Computed values

Co3RhSc2Sn2 [Fmmm, #69]
functional: r2SCAN
density of states within about 0.4 eV of the Fermi energy: 0.300 states/eV per atom
spin polarisation near the Fermi level: 37.06 %
G_VRH: 73.71 GPa
Young's modulus (Voigt–Reuss–Hill average): 187.8 GPa
largest single-site spin moment (m_max): 1.127 Bohr magnetons
energy of mixing ΔE_mix (reference states: ScCo2Sn and ScRh2Sn, both in space group P4/mmm): 1.401 meV per atom

CdPb6S8Sn [P2/m, #10], V_Pb[0] (site 1 of 4), supercell of 32 atoms
functional: r2SCAN
average displacement of first-nearest-neighbor atoms away from the defect site: 0.107 angstrom
greatest distance moved by any host atom: 0.299 angstrom

Cl6KV(110) surface [F-43m, #216], 13.6 Å thick film
functional: PBEsol
surface energy γ: 0.0 J/m^2

IrPd2Sn4(10-11) surface [R-3m, #166], 10.8 Å thick film
functional: HSE06
theoretical Eg: 0.0 eV

CaCuLaPd [F-43m, #216], Lu_La, substituted fraction x = 1/8
functional: OFR2
remark: doubtful: it includes the strain energy of another functional's geometry
substitution energy: 0.0 eV

Br12Cs3Pb4Rb [Im-3m, #229]
functional: r2SCAN
average volume per atom: 42 A^3/atom

CoMn2Si [Pmmm, #47], Ni_Si, substituted fraction x = 1/8
functional: r2SCAN
remark: doubtful
density of states within about 0.4 eV of the Fermi energy: 0.516 states/eV per atom
spin polarisation near the Fermi level: 54.21 %
total magnetic moment per cell: 19.52 Bohr magnetons
largest single-site spin moment (m_max): 3.419 Bohr magnetons

BaPdSi3 [I4mm], (100) surface, 4.4 Å film
functional: PBEsol
density of states within about 0.2 eV of the Fermi energy: 0.551 states/eV per atom